r²SCAN predicts that V_O^× in tetragonal NiBi2O6 (#136) (O-rich conditions) has a defect formation energy of 1.3 eV.
r2SCANh predicts that triclinic TiZn8Ag16Si7O32 (#1) has a net spin moment of 0.0 μB per atom.
DD-RSH-CAM with spin-orbit coupling gives ilmenite-type lithium niobate a calculated bandgap of 6.8 eV. In experiments on LiNbO3 (R3c), the band gap is 4.0 eV (approximate value).
r²SCAN predicts that tetragonal Pd4RbS2 (#136) has a shear modulus of 34 GPa and a Young's modulus of elasticity of 89 GPa.
r²SCAN gives the (311) surface of rock-salt ZnO (Fm-3m) a γ_surf of 1.2 J m-2.
r2SCAN+U predicts that monoclinic VNb3O8 (#8) has a highest magnetic moment on any atom of 1.92 μ_B, a μ_0M of 0.22 T, an absolute value of the spin polarization at E_F of 48 % and a lowest energy among non-FM spin configurations, referenced to FM of 7 meV per magnetic atom.
B3LYP gives monoclinic Zn3CaO4 (#8) a V/N of 14 A^3/atom.
r²SCAN predicts that BaRh2B2 (I4/mmm) has a ΔE for the lowest-energy site swap of two unlike atoms of 3.96 eV.
HSE gives YB3O6 (Ibam) a calculated bandgap of 6.9 eV.
r²SCAN predicts that tetragonal In3AuMg6 (#123) has a net spin moment of 0.0 μB per atom.
r²SCAN gives tetragonal Sn2Cu2La(1 0 2) surface (#129) a work function Φ of 3.9 eV.
PBE0 predicts that scandium aluminate perovskite (#62) has a net spin moment of 0.0 μB per atom.
r²SCAN predicts that orthorhombic Pb7Cu8NiHo8 (#42) (remark: 4f moments left out) has a net spin moment of 0.0 μB per atom.
HSE predicts that tetragonal Nb4CaO6 (#123) has a density ρ of 6.15 g cm⁻³ and an E_hull (compound itself excluded from the hull) of 96 meV per atom.
r2SCAN+D4 gives monoclinic AsTeSe4 (#12) a net spin moment of 0.0 μB per atom.
r2SCAN+rVV10 gives the (105) surface of Sc3GeSe2 (Immm) a γ_surf of 0.9 J m-2.